Simulation summary

rev-vdW-DF2 gives H2 adsorbed on Si-terminated tetragonal WSi2(112) (remark: this method missed its lab check) an adsorption energy (negative if bound) of -0.06 eV. optB88-vdW//rev-vdW-DF2 predicts that SiHCl₃* on Rh(111) (remark: the same calculation in rev-vdW-DF2 missed its lab check; some starts fell apart, so it may be short-lived) has an adsorption energy (negative if bound) of -0.64 eV and a formation energy (against HCl(g), SiH4(g) and H2(g)) of -3.14 eV. ωB97M-V//r2SCAN+rVV10 gives HCHO on the 2×1 reconstructed Si(100) surface terminated by one H per dimer atom (undissociated, 0.85 molecules/nm²) (remark: not checked against measurements; at best metastable, as a reacted form is lower in r2SCAN+rVV10) an adsorption energy (negative if bound) of -0.30 eV. HSE06-D3//r2SCAN+rVV10 gives Mo(C₆H₆)₂ adsorbed on a β-Si₃N₄(0001) surface terminated with 6.0 NH₂ nm⁻² and 6.0 NH nm⁻² (undissociated, 0.67 molecules/nm²) (remark: not checked against measurements) an adsorption energy (negative if bound) of -0.67 eV.